missing O atom near the interface of Al2O3 on In0.5Ga0.5As(001) terminated by cations, 0.0 Å into the amorphous Al2O3 from interface 2, the lower cation-terminated (001) face of In0.5Ga0.5As against Al2O3, at a site bonded to 1 Al + 1 Ga + 1 In
functional: HISS
remark: one site in one model; shallow levels aren't counted; a lower structure may be missing
charge state stable throughout the band gap of In0.5Ga0.5As: 2 e